{"compound": "GeMgSr", "space_group": "Pnma", "method": "GW (G0W0 from r2SCAN)", "calculated band gap [eV]": 0.42}
{"compound": "CrV", "space_group": "Imma", "system": "(110) surface, 9.4 Å thick film", "method": "r²SCAN", "work function [eV]": 4.01}